DFT results

[DFT-HSE06] Al2ZnZr (P4/mmm), at 1.5 gigapascals: minimum optical phonon frequency ω_min at the Γ point (imaginary modes negative) = 144.8 cm-1
[vdW-DF3-opt1] IrHf (P4/mmm): minimum optical phonon frequency ω_min at the Γ point (imaginary modes negative) = 125.0 cm-1